DFT results

| Formula | System | Method | Remark | Result |
|---|---|---|---|---|
| layered hexagonal (held flat) GaN with Zn on 8.33% of the cation sites and O on 8.33% of the anion sites | stress-free, one quasi-random Ga44Zn4N44O4 cell | GGA-PBEsol | not checked against measurements | lattice constant a 3.313 Å; lattice constant c 4.722 Å |
| amorphous InGaZnO4 | O atom (bonded to 2 In and 1 Ga; to 2 In and 2 Ga without the defect; 3.28 Å from the defect) at an O vacancy holding one H (charge +1; as H on metal; the missing O was bonded to 1 Ga and 3 Zn; nearest metals Zn at 1.8 Å, Zn at 1.9 Å, Zn at 2.6 Å, Ga at 3.0 Å and In at 3.4 Å) | r2SCAN meta-GGA | such values missed their lab check; a learned potential made the glass | quadrupole coupling C_Q of ¹⁷O 4.31 MHz; field-gradient asymmetry η 0.70 |